DFT results

chemisorbed O on 1 ML of Re on Os-covered Pt(111) was studied in HSE06 (free layers: 2, layers: 4), where its O adsorption energy at 1/4 ML equals -3.70 eV, its O adsorption energy from 1/4 to 1/2 ML equals -3.62 eV, its O adsorption energy from 1/2 to 1 ML equals -3.28 eV and its change in work function at 1/4 ML equals -0.01 eV.
Within PET-MAD (a learned potential), a (10-11) GB in Ru with O occupying interstitial sites 2 and 3 and substituting for Ru at the compressed site (3× supercell) is found to have a segregation energy per defect of -0.842 eV, a boundary energy of -0.625 J/m² and an excess volume of 0.590 Å.